| Compound | Symmetry | Functional | Remark | ΔH_mix relative to Ta4Mo3Ir (Pmmm) and Ta4Re3Ir (Pmmm) [meV atom⁻¹] |
|---|---|---|---|---|
| orthorhombic IrMoRe2Ta4 | Pmmm | TPSS | doubtful: it includes the strain energy of another functional's geometry | -17.90 |